## Ba2CaSrNb2O9 (No. 164)
MACE-MPA-0 (machine-learned potential) results
remark: doubtful: the cell and its end members may not have kept one structure
mixing energy relative to Ba3SrNb2O9 and Ca3SrNb2O9 in the P-3m1 structure: 25.92 meV/atom